Calculated properties

PET-OMAD-S+D3(BJ) (machine-learned potential) run on AgAlGeS4 in #82, uniaxial [001] strain of -1% finished: atomic volume = 20.7 Å^3/atom
rev-vdW-DF2 run on Zr2SnSSe5 in #156 finished: atomic volume = 25.1 Å^3/atom
SG4 run on Ca2ZnIn2 in #12 finished: atomic volume = 26.1 Å^3/atom
r2SCAN+D3(BJ)-ATM run on C18H4Cl4As4S4 in #2 finished: atomic volume = 16.1 Å^3/atom